First-principles data

[B2GP-PLYP-D3(BJ)//ωB97X-D3(BJ)] the gas-phase dissociative electron attachment e⁻ + SiF(NMe2)3 → SiF(NMe2)2 + NMe2⁻ (remark: not checked against measurements): reaction threshold energy from thermochemistry at 0 K = 3.86 eV